## ordered Sr0.5Ca0.5Te2 (space group P4/nbm)
revTPSS results
formation energy per atom: -1.20 eV atom⁻¹

## BaGe3O4 (space group P-62c), on the lattice of BaSn3O4
HSE06 results
calculated Eg: 3.33 eV

## Zn3Au5 (space group P4/mmm), +0.5% biaxial strain in the (001) plane
PET-MAD-S 1.6 (machine-learned potential) results
cell volume per atom: 16.3 Å³/atom

## AlB2 (space group P6/mmm)
MACE-MPA-0 (machine-learned potential) results
C44: 29.89 GPa
ν_VRH: 0.369
vL (polycrystal): 10.30 km s⁻¹
polycrystalline transverse sound velocity: 4.696 km s⁻¹
ΘD (elastic): 775.3 K

## Pt3NbS3Se5 (space group P3m1), +0.75% uniaxial strain along [0001]
rVV10 results
N(E) within ~0.4 eV of EF: 0.350 states/eV per atom
elastic strain energy: 0.099 meV/atom
uniaxial stress (tension positive): 0.216 GPa

## In4BiSe3 (space group I4/mmm), on the lattice of In4BiTe3
HISS results
calculated Eg: 0.00 eV

## TaTi3C2N2 (space group R-3m), +2.25% biaxial strain in the (10-10) plane, other dimensions held
PET-OMAD-S (machine-learned potential) results
elastic strain energy: 18.38 meV/atom
mean in-plane stress σ∥ (positive = tensile): 12.74 GPa

## In3MgCo4 (space group P4/mmm)
OFR2 results
calculated Eg: 0.00 eV

## Zn3CdMg3O7 (space group R3m), -1.2% biaxial strain in the (0001) plane
r2SCAN results
directionally averaged hole effective mass (harmonic mean): 0.805 m_0
elastic strain energy: 2.825 meV/atom
mean in-plane stress σ∥ (positive = tensile): -2.945 GPa

## AsCl3 (space group R-3), at 8 GPa
r2SCAN+D3(BJ) results
cell volume per atom: 20.9 Å³/atom

## Ni4PtPd2Fe (space group Pmmm)
v2-sregTM results
magnetic moment per atom: 0.86 μB/atom

## PtMg2O4 (space group Cmmm)
PBE0-1/3 results
calculated minimum vertical band gap: 5.352 eV